Task: estimate the r²SCAN on HSE06 geometries result for Mo incorporated on the Sn sublattice in rutile SnO2 (charge +1, spin 1/2, about D2h symmetry, nucleus: Sn with 6 O at 2.06 to 2.11 Å, 3.73 Å from the atom with the most spin, mean of 4 alike) (remark: the isotropic part lacks core polarization).
Answer: isotropic ¹¹⁹Sn hyperfine coupling constant A_iso -165 MHz and anisotropic ¹¹⁹Sn hyperfine coupling constant b (A∥ = a + 2b) -5.23 MHz

Q: What does HSE06 give for Sn incorporated on the Hf sublattice next to W incorporated on the Hf sublattice in m-HfO2 (charge +1, spin 1/2, about C1 symmetry, nucleus: Sn with 6 O at 2.02 to 2.17 Å, part of the defect, 3.65 Å from the atom with the most spin) (remark: the isotropic part lacks core polarization)?
A: The isotropic ¹¹⁹Sn hyperfine coupling constant A_iso is -81.1 MHz and the anisotropic ¹¹⁹Sn hyperfine coupling constant b (A∥ = a + 2b) is -2.35 MHz.